Calculated properties

| Compound | Symmetry | Case | Method | E$_{form}$ [eV/atom] | observed |
|---|---|---|---|---|---|
| hexagonal Rb$_{2}$Te$_{2}$ | P-62m, #189 | - | r2SCAN+D3 | -1.02 | - |
| tetragonal Y$_{2}$Sc$_{2}$Ga$_{2}$O | I4/mmm, #139 | - | r²SCAN | -1.46 | - |
| ErFe2Al | P63/mmc | - | r²SCAN | -0.23 | - |
| AgMg3Se4 | I-42m | - | r2SCAN+rVV10 | -0.98 | - |
| tetragonal Pd$_{5}$CdAs | P4/mmm, #123 | - | r²SCAN | -0.42 | - |
| Ag2GeTe2Se | Imm2 | - | r²SCAN | -0.11 | - |
| ScRuZn2 | I4/mmm | - | r²SCAN | -0.44 | - |
| Sc7Ir2Te2 | Imm2 | - | GGA-PBEsol | -0.89 | - |
| trigonal GaGeO$_{3}$ | P-31m, #162 | - | HSE | -1.71 | - |
| SrTaN2 | R-3m | - | r²SCAN | -1.21 | - |
| tetragonal K$_{2}$HgSnSe$_{4}$ | I-42m, #121 | - | HSEsol | -0.84 | - |
| tetragonal Be$_{2}$PbSiAs$_{4}$ | I-4, #82 | - | r²SCAN | -0.18 | - |
| tetragonal AgZn$_{2}$InPo$_{4}$ | I-42m, #121 | - | HSE | -0.32 | - |
| orthorhombic YAl | Cmcm, #63 | non-spin-polarized | r²SCAN | -0.46 | - |
| triclinic BaIrO$_{4}$ | P-1, #2 | - | r²SCAN | -1.58 | - |
| rock salt vanadium mononitride | Fm-3m, #225 | - | r²SCAN | -1.22 | formation enthalpy = -217.1 kJ/mol (298.15 K) |
| tetragonal KLiS | P4/nmm, #129 | - | r2SCAN+rVV10 | -1.44 | - |
| tetragonal ZrCu$_{2}$Si$_{2}$ | I4/mmm, #139 | - | r²SCAN | -0.50 | - |
| monoclinic silicon disulfide (SiS$_{2}$) | P2$_{1}$/c, #14 | - | rev-vdW-DF2 | -0.67 | SiS2 (Ibam): formation enthalpy = -250.6 kJ/mol (298 K) |
| AgZn2BO4 | I-42m | - | r2SCANh | -1.66 | - |
| HfZr2Si2 | P4/mbm | - | r²SCAN | -0.91 | - |
| diopside (calcium magnesium metasilicate) | - | - | r²SCAN | -3.19 | formation enthalpy = -3206.2 kJ/mol (diopside, 298 K) |
| MgMnO$_{3}$ ilmenite | - | - | r²SCAN | -2.46 | - |
| In3SbTe3 | Cm | - | r2SCAN+rVV10 | -0.35 | - |
| orthorhombic CaFe$_{3}$O$_{5}$ | Cmcm, #63 | - | r²SCAN | -1.99 | - |
| tetragonal Ba$_{2}$Zn | I4/mmm, #139 | - | vdW-DF-cx | -0.16 | - |
| monoclinic Ag$_{3}$P$_{11}$ | Cm, #8 | - | HSE | -0.08 | - |
| Rh3Sn | P63/mmc | - | r²SCAN | -0.26 | - |
| CaAl2Si2-type BaCd$_{2}$As$_{2}$ | P-3m1, #164 | - | r²SCAN | -0.81 | - |
| K2PbBe2F8 | R-3m | - | r2SCAN+rVV10 | -3.25 | - |
| rhombohedral MgHgO$_{2}$ | R-3m, #166 | - | r2SCANh | -1.68 | - |
| NbSiSb | P4/nmm | - | r²SCAN | -0.46 | - |